Computed values

compound; space group; case; functional; remark; result
reaction WO2Cl2(g) + Si2Cl6(g) → WO2(SiCl3)Cl(g) + SiCl4(g); -; -; CCSD(T)//ωB97X-D3(BJ); not checked against measurements; reaction enthalpy at 298 K 29.1 kJ/mol
MgZnO2 (Pmc21) with Sb on 12.5% of the Mg sites (2.6×10²¹ cm⁻³); -; ordered alloy, periodic array of neutral dopants, at the undoped r2SCAN lattice, site symmetry m, no spin-orbit coupling; r²SCAN; "not checked against measurements; the host is distorted throughout the cell; another form is close in energy, and other methods may prefer it; the conduction band edge is ill-defined"; "shift on doping of the lowest level into which the conduction band edge splits (minority spin) -2.242 eV; spectral weight of the lowest level into which the conduction band edge splits (minority spin) 27 %; shift on doping of the second-lowest level into which the conduction band edge splits (minority spin) 0.761 eV; spectral weight of the second-lowest level into which the conduction band edge splits (minority spin) 66 %"
wurtzite AlN; P6_3mc, hexagonal; O_N defect, spin state with total moment 1 μB for defect charge 0 and 0 μB for defect charge -1; HISS; "one charge is never the lowest (negative U); this method missed its lab check"; "transition level above valence band (0/-1) 5.58 eV; transition level below conduction band (0/-1) 1.04 eV"
elementary step SiH3Cl* → SiH2Cl* + H* on the Si termination of TaSi2(10-12) at 7.9 nm⁻² Br precoverage; -; simulation cell of 1.53 nm² in the surface plane; optB88-vdW//rev-vdW-DF2; "the same calculation in rev-vdW-DF2 missed its lab check on clean surfaces' barriers; the surface itself rearranges; the layer rearranges into a higher form than its reference, and a lower one may exist; an adsorbed state may be short-lived; the layer has a lower arrangement that the search missed; may include a further rebuilding of the surface"; reverse activation barrier from the separately adsorbed products 1.01 eV
amorphous phase of InGaZnO4 (3 K/ps quench); -; "O atom (of a hydroxyl; neighbours Ga at 1.84 Å (which has 4 O), In at 2.12 Å (5 O); H at 1.004 Å; 1.0 Å from the defect) at interstitial H (charge +1; as a hydroxyl; nearest metals Ga at 2.4 Å, In at 2.6 Å, Zn at 2.7 Å, Zn at 2.7 Å and Ga at 2.9 Å), broadened by 1 eV, energy scale aligned to the experimental peak of ZnO"; r2SCAN with half a core hole; "not checked against measurements; a learned potential made the glass"; "peak cross-section of the O K-edge absorption (1st of 2 peaks) 0.92 Mb; peak cross-section of the O K-edge absorption (2nd of 2 peaks) 1.55 Mb"
alpha-Al2O3; -; C_O–Ga_Al pair, charge +1, spin 1/2, about C1 symmetry, nucleus: O with 4 Al at 1.83 to 1.99 Å, 2.74 Å from the atom with the most spin; r2SCAN on HSE06 geometries; this charge is never the stable one; "quadrupole coupling eQVzz/h of ¹⁷O 2.38 MHz; net spin on the atom (in its Voronoi cell) 0.025 electrons"
amorphous InGaZnO_x (In/Ga/Zn molar ratio 2/1/2); -; In atom (bonded to 6 O at 2.06 to 2.41 Å), no defects, quench #5; HSE06 on r2SCAN geometries; "such values missed their lab check, which had only other elements; a learned potential made the glass"; quadrupole coupling C_Q of ¹¹⁵In 240 MHz
a-Nb2O5; -; reaction Nb-O + CH3OH → Nb-OCH3 + H-O of one molecule with one Nb-O bond, for one representative 2.15 Å Nb–O bond, attacked Nb coordinated by 6 O, leaving O by 3 Nb, at 118° and 131° to the breaking bond; rev-vdW-DF2 on r2SCAN+rVV10 geometries; "the same calculation in r2SCAN+rVV10 missed its lab check on reaction energies; a learned potential made the glass; other bonds change too; the search is unsure in glasses with a metal; the attacked bond doesn't fully break"; reaction energy (from the free gas and the empty glass, negative if favourable) 0.96 eV